| compound | space group | theory | remark | result |
|---|---|---|---|---|
| Eu3Bi2 | P-3m1 | HSE06 | - | arithmetic mean of the Voigt and Reuss shear moduli 13.91 GPa; E_VRH 35.94 GPa; elastic modulus C11 51.92 GPa; elastic modulus C12 24.18 GPa; elastic modulus C13 21.74 GPa; elastic modulus C33 30.94 GPa |
| Hf3TaCN3 | Pm-3m | PET-OMAD-S (machine-learned potential) | - | arithmetic mean of the Voigt and Reuss shear moduli 150.1 GPa; E_VRH 379.2 GPa; elastic modulus C11 580.3 GPa; elastic modulus C12 109.5 GPa; elastic modulus C44 110.2 GPa; Poisson's ratio (Voigt–Reuss–Hill average) 0.263 |
| W2CoIrNi2Si6 | Fmm2 | PET-OMat-S (machine-learned potential) | - | arithmetic mean of the Voigt and Reuss shear moduli 62.17 GPa; E_VRH 166.4 GPa; maximum zone-centre phonon frequency ω_max of the modelled cell 393.7 cm^-1; ΔH_mix relative to WCoNiSi3 (Pmm2) and WIrNiSi3 (Pmm2) 3.696 meV/atom; Poisson's ratio (Voigt–Reuss–Hill average) 0.338; v_L (polycrystal) 5.445 km/s |
| Cd2HgSTe2 | Imm2 | LDA | - | arithmetic mean of the Voigt and Reuss shear moduli 14.85 GPa; E_VRH 40.57 GPa; Poisson's ratio (Voigt–Reuss–Hill average) 0.366; v_L (polycrystal) 3.293 km/s; transverse wave speed c_T in a polycrystalline solid 1.512 km/s; elastic-constant Debye temperature T_D 162.6 K |
| Cs2LiAlCl6 | Fm-3m | PBEsol | - | arithmetic mean of the Voigt and Reuss shear moduli 12.82 GPa; E_VRH 32.85 GPa; elastic modulus C11 34.64 GPa; elastic modulus C12 20.23 GPa; elastic modulus C44 18.85 GPa |
| Au2SnInSb | P3m1 | PET-OMat-S (machine-learned potential) | - | arithmetic mean of the Voigt and Reuss shear moduli 3.61 GPa; E_VRH 10.61 GPa; elastic modulus C11 66.65 GPa; elastic modulus C12 62.97 GPa; elastic modulus C13 52.44 GPa; elastic modulus C33 65.19 GPa |
| ordered Ca2CdSb0.5As0.5Bi | Cm | PET-MAD-S 1.6 (machine-learned potential) | - | arithmetic mean of the Voigt and Reuss shear moduli 25.50 GPa; E_VRH 62.49 GPa; Poisson's ratio (Voigt–Reuss–Hill average) 0.226; v_L (polycrystal) 3.558 km/s; transverse wave speed c_T in a polycrystalline solid 2.118 km/s; elastic-constant Debye temperature T_D 226.7 K |
| B4NPAs2 | Pm | MACE-MPA-0 (machine-learned potential) | doubtful: the cell is unstable against strain in DFT | arithmetic mean of the Voigt and Reuss shear moduli 86.21 GPa; E_VRH 221.5 GPa; Poisson's ratio (Voigt–Reuss–Hill average) 0.284; Vickers hardness (empirical model) 13.02 GPa; v_L (polycrystal) 8.176 km/s; transverse wave speed c_T in a polycrystalline solid 4.488 km/s |
| CsKAgSb | P2_1/m | BEEF-vdW | - | arithmetic mean of the Voigt and Reuss shear moduli 7.12 GPa; E_VRH 18.35 GPa; Poisson's ratio (Voigt–Reuss–Hill average) 0.289; v_L (polycrystal) 2.420 km/s; transverse wave speed c_T in a polycrystalline solid 1.317 km/s |
| InRhF6 | R-3 | PBEsol | - | arithmetic mean of the Voigt and Reuss shear moduli 26.32 GPa; E_VRH 63.45 GPa; elastic modulus C11 60.45 GPa; elastic modulus C12 4.30 GPa; elastic modulus C13 35.20 GPa |
| SrBeAsH | P3m1 | MACE-MPA-0 (machine-learned potential) | - | arithmetic mean of the Voigt and Reuss shear moduli 46.14 GPa; E_VRH 112.7 GPa; elastic modulus C11 158.0 GPa; elastic modulus C12 45.76 GPa; elastic modulus C13 32.88 GPa; elastic modulus C33 92.34 GPa |
| Zn4Se3Te | Cm | Stillinger-Weber (force field) | - | arithmetic mean of the Voigt and Reuss shear moduli 33.15 GPa; E_VRH 86.60 GPa; Poisson's ratio (Voigt–Reuss–Hill average) 0.306; v_L (polycrystal) 4.713 km/s; transverse wave speed c_T in a polycrystalline solid 2.491 km/s; elastic-constant Debye temperature T_D 286.1 K |
| ordered Cd0.4Hg0.4Zn0.2S0.2Te0.8 | Cm | Stillinger-Weber (force field) | - | arithmetic mean of the Voigt and Reuss shear moduli 18.45 GPa; E_VRH 49.13 GPa; maximum zone-centre phonon frequency ω_max of the modelled cell 388.8 cm^-1; ΔH_mix relative to Cd4ZnSTe4 (Cm) and Hg4ZnSTe4 (Cm) 2.555 meV/atom; Poisson's ratio (Voigt–Reuss–Hill average) 0.331; v_L (polycrystal) 3.308 km/s |
| ordered ZrSi0.5Ge0.5 | Pmn2_1 | PET-MAD-S 1.6 (machine-learned potential) | - | arithmetic mean of the Voigt and Reuss shear moduli 77.51 GPa; E_VRH 192.0 GPa; maximum zone-centre phonon frequency ω_max of the modelled cell 328.3 cm^-1; ΔH_mix relative to ZrSi (Pnma) and ZrGe (Pnma) 12.04 meV/atom; Poisson's ratio (Voigt–Reuss–Hill average) 0.239; v_L (polycrystal) 5.921 km/s |
| Sn4PbGeSi2 | I-4 | GFN1-xTB (tight binding) | - | arithmetic mean of the Voigt and Reuss shear moduli 17.37 GPa; E_VRH 47.62 GPa; maximum zone-centre phonon frequency ω_max of the modelled cell 350.9 cm^-1; Poisson's ratio (Voigt–Reuss–Hill average) 0.371; v_L (polycrystal) 3.886 km/s; transverse wave speed c_T in a polycrystalline solid 1.762 km/s |
| CsGeAs | P3m1 | PBEsol+D3 | - | arithmetic mean of the Voigt and Reuss shear moduli 19.67 GPa; E_VRH 49.77 GPa; elastic modulus C11 66.34 GPa; elastic modulus C12 19.67 GPa; elastic modulus C13 22.64 GPa |